First-principles data

## orthorhombic CoPt2Ni (Pmmm)
EAM (force field) results
arithmetic mean of the Voigt and Reuss shear moduli: 60.90 GPa
isotropic Young's modulus in the Voigt–Reuss–Hill (VRH) scheme: 167.5 GPa
isotropic Poisson ratio (VRH): 0.375

## BaSrCoNiO5 (Pmmm)
SevenNet-0 (machine-learned potential) results
arithmetic mean of the Voigt and Reuss shear moduli: 38.92 GPa
isotropic Young's modulus in the Voigt–Reuss–Hill (VRH) scheme: 104.0 GPa
highest Gamma-point phonon wavenumber of the calculated cell: 543.6 cm^-1
isotropic Poisson ratio (VRH): 0.336
longitudinal acoustic velocity (polycrystalline average): 5.223 km/s
transverse elastic wave velocity in the polycrystal: 2.595 km/s

## monoclinic Pt2GeCO2 (Pc)
DFT (PBEsol) results
arithmetic mean of the Voigt and Reuss shear moduli: 46.04 GPa
isotropic Young's modulus in the Voigt–Reuss–Hill (VRH) scheme: 120.7 GPa
isotropic Poisson ratio (VRH): 0.311
longitudinal acoustic velocity (polycrystalline average): 3.881 km/s
transverse elastic wave velocity in the polycrystal: 2.032 km/s

## monoclinic LaYGeI2 (P2/m)
PBE+D3(BJ) results
arithmetic mean of the Voigt and Reuss shear moduli: 15.15 GPa
isotropic Young's modulus in the Voigt–Reuss–Hill (VRH) scheme: 38.01 GPa
highest Gamma-point phonon wavenumber of the calculated cell: 193.3 cm^-1
alloy formation enthalpy from the R-3m parent compounds La2GeI2 and Y2GeI2: 10.42 meV/atom
isotropic Poisson ratio (VRH): 0.254

## cubic Ba2RuSnO6 (Fm-3m)
MACE-MPA-0 (machine-learned potential) results
arithmetic mean of the Voigt and Reuss shear moduli: 69.10 GPa
isotropic Young's modulus in the Voigt–Reuss–Hill (VRH) scheme: 176.0 GPa
highest Gamma-point phonon wavenumber of the calculated cell: 640.3 cm^-1
isotropic Poisson ratio (VRH): 0.273
longitudinal acoustic velocity (polycrystalline average): 5.667 km/s
transverse elastic wave velocity in the polycrystal: 3.165 km/s

## rhombohedral SnGeSeTe (R3m)
PET-OMAD-S (machine-learned potential) results
arithmetic mean of the Voigt and Reuss shear moduli: 24.05 GPa
isotropic Young's modulus in the Voigt–Reuss–Hill (VRH) scheme: 59.97 GPa
elastic modulus C11: 79.17 GPa
elastic modulus C12: 22.03 GPa
elastic modulus C13: 26.83 GPa
elastic modulus C33: 51.41 GPa

## cubic Na4MoWO8 (F-43m)
PET-OMat-S (machine-learned potential) results
arithmetic mean of the Voigt and Reuss shear moduli: 28.59 GPa
isotropic Young's modulus in the Voigt–Reuss–Hill (VRH) scheme: 72.41 GPa
highest Gamma-point phonon wavenumber of the calculated cell: 880.7 cm^-1
alloy formation enthalpy from the Fd-3m parent compounds Na2MoO4 and Na2WO4: 0.050 meV/atom

## rock-salt NaF (Fm-3m)
PW91 results
arithmetic mean of the Voigt and Reuss shear moduli: 30.98 GPa
isotropic Young's modulus in the Voigt–Reuss–Hill (VRH) scheme: 76.48 GPa
elastic modulus C11: 98.09 GPa
elastic modulus C12: 22.93 GPa
elastic modulus C44: 27.22 GPa
isotropic Poisson ratio (VRH): 0.234
observed: shear modulus = 30.7 GPa, Young's modulus = 76 GPa, C11 = 97 GPa (cubic, single crystal, 298 K), C12 = 24.2 GPa (cubic, single crystal, 298 K), C44 = 28.1 GPa (295 K), Poisson's ratio = 0.236 (NaCl structure, polycrystal, 298 K, Voigt-Reuss-Hill average of single-crystal constants, from single-crystal elastic constants)

## monoclinic Zn2Cd6S3Se5 (Cm)
PET-OMat-S (machine-learned potential) results
arithmetic mean of the Voigt and Reuss shear moduli: 17.93 GPa
isotropic Young's modulus in the Voigt–Reuss–Hill (VRH) scheme: 48.04 GPa
highest Gamma-point phonon wavenumber of the calculated cell: 292.0 cm^-1
isotropic Poisson ratio (VRH): 0.340
longitudinal acoustic velocity (polycrystalline average): 3.842 km/s
transverse elastic wave velocity in the polycrystal: 1.893 km/s

## rhombohedral sodium metaniobate (R3c)
DFT (PBEsol) results
arithmetic mean of the Voigt and Reuss shear moduli: 54.25 GPa
isotropic Young's modulus in the Voigt–Reuss–Hill (VRH) scheme: 141.0 GPa
elastic modulus C11: 213.5 GPa
elastic modulus C12: 76.10 GPa
elastic modulus C13: 69.16 GPa
elastic modulus C33: 201.9 GPa

## trigonal Al2AsSb (P3m1)
PET-OMat-S (machine-learned potential) results
arithmetic mean of the Voigt and Reuss shear moduli: 31.99 GPa
isotropic Young's modulus in the Voigt–Reuss–Hill (VRH) scheme: 80.79 GPa
elastic modulus C11: 102.6 GPa
elastic modulus C12: 38.38 GPa
elastic modulus C13: 27.99 GPa
elastic modulus C33: 117.0 GPa

## monoclinic WMo2AlN4 (Cm)
PET-OMat-S (machine-learned potential) results
arithmetic mean of the Voigt and Reuss shear moduli: 53.45 GPa
isotropic Young's modulus in the Voigt–Reuss–Hill (VRH) scheme: 132.6 GPa

## tetragonal AlInN2 (P-4m2)
DFT (PBEsol) results
arithmetic mean of the Voigt and Reuss shear moduli: 78.37 GPa
isotropic Young's modulus in the Voigt–Reuss–Hill (VRH) scheme: 203.2 GPa
alloy formation enthalpy from the F-43m parent compounds InN and AlN: 52.70 meV/atom
isotropic Poisson ratio (VRH): 0.296
longitudinal acoustic velocity (polycrystalline average): 6.999 km/s
transverse elastic wave velocity in the polycrystal: 3.767 km/s

## rhombohedral Cd2GeSiO6 (R3)
DFT (PBEsol) results
arithmetic mean of the Voigt and Reuss shear moduli: 60.84 GPa
isotropic Young's modulus in the Voigt–Reuss–Hill (VRH) scheme: 163.6 GPa
elastic modulus C11: 332.8 GPa
elastic modulus C12: 148.9 GPa
elastic modulus C13: 100.6 GPa
elastic modulus C33: 247.2 GPa

## 3C-aluminium nitride
PET-OMat-S+D3(BJ) (machine-learned potential) results
arithmetic mean of the Voigt and Reuss shear moduli: 126.7 GPa
isotropic Young's modulus in the Voigt–Reuss–Hill (VRH) scheme: 313.4 GPa
elastic modulus C11: 297.0 GPa
elastic modulus C12: 148.9 GPa
elastic modulus C44: 181.5 GPa
isotropic Poisson ratio (VRH): 0.236
observed: AlN (P63mc): shear modulus = 131 GPa (ceramic, average over several tests, plate impact tests), Young's modulus = 310 GPa (ceramic, 99.8% purity), Poisson's ratio = 0.24 (ceramic, 298 K, hot-pressed)

## rhombohedral magnesium metasilicate (R32)
MACE-MPA-0 (machine-learned potential) results
arithmetic mean of the Voigt and Reuss shear moduli: 117.1 GPa
isotropic Young's modulus in the Voigt–Reuss–Hill (VRH) scheme: 295.2 GPa
elastic modulus C11: 355.7 GPa
elastic modulus C12: 151.5 GPa
elastic modulus C13: 101.6 GPa
elastic modulus C33: 426.0 GPa
observed: MgSiO3 (orthorhombic perovskite, Pnma): shear modulus = 184 GPa; MgSiO3 (phase not stated): Young's modulus = 90 GPa (ceramic)

## cubic RbKZn2F6 (Fm-3m)
PET-MAD-S 1.6 (machine-learned potential) results
arithmetic mean of the Voigt and Reuss shear moduli: 39.65 GPa
isotropic Young's modulus in the Voigt–Reuss–Hill (VRH) scheme: 102.6 GPa
highest Gamma-point phonon wavenumber of the calculated cell: 524.7 cm^-1
alloy formation enthalpy from the Pm-3m parent compounds KZnF3 and RbZnF3: 1.964 meV/atom
isotropic Poisson ratio (VRH): 0.293
longitudinal acoustic velocity (polycrystalline average): 5.469 km/s

## cubic ScAl3N4 (Pm-3m)
PET-OMAD-S+D3(BJ) (machine-learned potential) results
arithmetic mean of the Voigt and Reuss shear moduli: 202.2 GPa
isotropic Young's modulus in the Voigt–Reuss–Hill (VRH) scheme: 470.1 GPa
alloy formation enthalpy from the Fm-3m parent compounds ScN and AlN: 164.3 meV/atom
isotropic Poisson ratio (VRH): 0.163
longitudinal acoustic velocity (polycrystalline average): 10.92 km/s
transverse elastic wave velocity in the polycrystal: 6.933 km/s

## trigonal TaVN2 (P31m)
PET-OMAD-S (machine-learned potential) results
arithmetic mean of the Voigt and Reuss shear moduli: 167.4 GPa
isotropic Young's modulus in the Voigt–Reuss–Hill (VRH) scheme: 421.1 GPa
elastic modulus C11: 484.9 GPa
elastic modulus C12: 218.5 GPa
elastic modulus C13: 139.6 GPa
elastic modulus C33: 642.8 GPa

## tetragonal La3TeS2 (I4/mmm)
PET-OMAD-S (machine-learned potential) results
arithmetic mean of the Voigt and Reuss shear moduli: 16.10 GPa
isotropic Young's modulus in the Voigt–Reuss–Hill (VRH) scheme: 44.23 GPa
elastic modulus C11: 82.83 GPa
elastic modulus C12: 81.93 GPa
elastic modulus C13: 7.68 GPa
elastic modulus C33: 166.8 GPa

## cubic BaSr3S4 (Pm-3m)
PET-OMAD-S (machine-learned potential) results
arithmetic mean of the Voigt and Reuss shear moduli: 29.65 GPa
isotropic Young's modulus in the Voigt–Reuss–Hill (VRH) scheme: 74.10 GPa
highest Gamma-point phonon wavenumber of the calculated cell: 228.2 cm^-1
alloy formation enthalpy from the Fm-3m parent compounds SrS and BaS: 28.17 meV/atom
isotropic Poisson ratio (VRH): 0.250
longitudinal acoustic velocity (polycrystalline average): 4.772 km/s

## trigonal Sn3Ge9Si4 (P3m1)
GFN1-xTB (tight binding) results
arithmetic mean of the Voigt and Reuss shear moduli: 26.06 GPa
isotropic Young's modulus in the Voigt–Reuss–Hill (VRH) scheme: 69.20 GPa
elastic modulus C11: 101.2 GPa
elastic modulus C12: 52.59 GPa
elastic modulus C13: 42.41 GPa
elastic modulus C33: 126.0 GPa

## InAl2As2Sb (P3m1)
DFT-LDA results
arithmetic mean of the Voigt and Reuss shear moduli: 30.26 GPa
isotropic Young's modulus in the Voigt–Reuss–Hill (VRH) scheme: 77.76 GPa
elastic modulus C11: 102.3 GPa
elastic modulus C12: 40.40 GPa
elastic modulus C13: 34.06 GPa

## orthorhombic PtAuSn8 (C222)
PET-MAD-S 1.6 (machine-learned potential) results
arithmetic mean of the Voigt and Reuss shear moduli: 22.08 GPa
isotropic Young's modulus in the Voigt–Reuss–Hill (VRH) scheme: 58.30 GPa

## L10 PdPt
MACE-MPA-0 (machine-learned potential) results
arithmetic mean of the Voigt and Reuss shear moduli: 59.30 GPa
isotropic Young's modulus in the Voigt–Reuss–Hill (VRH) scheme: 162.2 GPa
alloy formation energy referenced to the Fm-3m phases of platinum and palladium: -32.47 meV/atom
isotropic Poisson ratio (VRH): 0.367
longitudinal acoustic velocity (polycrystalline average): 4.175 km/s
transverse elastic wave velocity in the polycrystal: 1.912 km/s

## hexagonal RuCoSi (P-62m)
PET-OMat-S (machine-learned potential) results
arithmetic mean of the Voigt and Reuss shear moduli: 42.96 GPa
isotropic Young's modulus in the Voigt–Reuss–Hill (VRH) scheme: 120.8 GPa
elastic modulus C11: 264.2 GPa
elastic modulus C12: 222.0 GPa
elastic modulus C13: 187.7 GPa
elastic modulus C33: 230.0 GPa

## NbMo5 (Cmmm)
PET-OMAD-S (machine-learned potential) results
arithmetic mean of the Voigt and Reuss shear moduli: 85.35 GPa
isotropic Young's modulus in the Voigt–Reuss–Hill (VRH) scheme: 229.0 GPa

## orthorhombic In2GaAlP4 (Pmm2)
DFT (PBE) results
arithmetic mean of the Voigt and Reuss shear moduli: 38.69 GPa
isotropic Young's modulus in the Voigt–Reuss–Hill (VRH) scheme: 97.78 GPa
isotropic Poisson ratio (VRH): 0.263
Vickers hardness (empirical model): 5.843 GPa
longitudinal acoustic velocity (polycrystalline average): 5.502 km/s
transverse elastic wave velocity in the polycrystal: 3.118 km/s

## cubic Mg3CdO4 (Pm-3m)
DFT (PBE) results
arithmetic mean of the Voigt and Reuss shear moduli: 84.00 GPa
isotropic Young's modulus in the Voigt–Reuss–Hill (VRH) scheme: 210.8 GPa
alloy formation enthalpy from the Fm-3m parent compounds CdO and MgO: 133.5 meV/atom
isotropic Poisson ratio (VRH): 0.255
longitudinal acoustic velocity (polycrystalline average): 7.351 km/s
transverse elastic wave velocity in the polycrystal: 4.216 km/s

## Y3NbO7 (Cmcm)
MACE-MPA-0 (machine-learned potential) results
arithmetic mean of the Voigt and Reuss shear moduli: 83.91 GPa
isotropic Young's modulus in the Voigt–Reuss–Hill (VRH) scheme: 214.0 GPa
highest Gamma-point phonon wavenumber of the calculated cell: 799.8 cm^-1
isotropic Poisson ratio (VRH): 0.275
longitudinal acoustic velocity (polycrystalline average): 7.188 km/s
transverse elastic wave velocity in the polycrystal: 4.005 km/s
observed: Y3NbO7 (Fm-3m): Young's modulus = 236 GPa

## monoclinic Pd4Ni2Sn2Ge (Pm)
MACE-MPA-0 (machine-learned potential) results
arithmetic mean of the Voigt and Reuss shear moduli: 27.44 GPa
isotropic Young's modulus in the Voigt–Reuss–Hill (VRH) scheme: 76.93 GPa
highest Gamma-point phonon wavenumber of the calculated cell: 270.2 cm^-1
isotropic Poisson ratio (VRH): 0.402
longitudinal acoustic velocity (polycrystalline average): 4.115 km/s
transverse elastic wave velocity in the polycrystal: 1.667 km/s

## monoclinic Mo3Co3Ge2Si2 (Pm)
PET-OMat-S (machine-learned potential) results
arithmetic mean of the Voigt and Reuss shear moduli: 64.53 GPa
isotropic Young's modulus in the Voigt–Reuss–Hill (VRH) scheme: 173.7 GPa
isotropic Poisson ratio (VRH): 0.346
longitudinal acoustic velocity (polycrystalline average): 5.915 km/s
transverse elastic wave velocity in the polycrystal: 2.872 km/s
elastic Debye temperature θD: 397.4 K